Computed values

Pb2MgMoO6 (Pnma) | r2SCAN+U | crystallographic density D_x 8.01 g/cm3 | signed distance to the hull of all other phases (positive above) 34 meV/atom
Nb3As2Te2 (R3m) | r2SCAN+rVV10 | crystallographic density D_x 7.56 g/cm3 | signed distance to the hull of all other phases (positive above) 60 meV/atom | cohesive energy (E_coh) 5.11 eV/atom | DOS(E_F) 0.46 per eV per atom
monoclinic Co6CaO12 (C2/m) | r2SCAN+U | crystallographic density D_x 4.38 g/cm3 | signed distance to the hull of all other phases (positive above) 90 meV/atom
MgGa2As2Te2S2 (P-3m1) | r2SCAN+rVV10 | crystallographic density D_x 4.64 g/cm3 | signed distance to the hull of all other phases (positive above) 43 meV/atom | cohesive energy (E_coh) 3.43 eV/atom | DOS(E_F) 0.02 per eV per atom